Task: estimate the derived from HSE06, and from the study of doping limits (r2SCAN+rVV10, against HSE06's band edges) result for Cd5Se4S in P3m1.
Answer: span between the two doping limits 2.59 eV

Q: What does derived from HSE06, and from the study of doping limits (r2SCAN, against HSE06's band edges) give for alpha-cadmium chromate?
A: The span between the two doping limits is 1.90 eV.